rhombohedral Pa₄VO₁₀ (R-3m, #166)
functional: r²SCAN
minimum V–O interatomic distance: 2.07 Å
minimum Pa–O interatomic distance: 2.10 Å

monoclinic BaSr₂TeO₆ (P2₁/c, #14)
functional: r²SCAN
minimum Te–O interatomic distance: 1.93 Å
minimum Sr–O interatomic distance: 2.50 Å
minimum Ba–O interatomic distance: 2.53 Å